Within PBE+D3(BJ), TeO3 (C2/m) is found to have an avg. distance from Te to its 6 NNs of 1.971 Å.